Calculated properties

* monoclinic Hf4CoCuAs2 (space group Pm): DFT (r2SCAN) quadrupole coupling size (Cu) 21.6 MHz, highest NQR line (Cu) 11.9 MHz
* tetragonal La2Ag4Zn3Al (space group P-4m2): DFT (r2SCAN) quadrupole coupling size (Al) 4.81 MHz, highest NQR line (Al) 1.44 MHz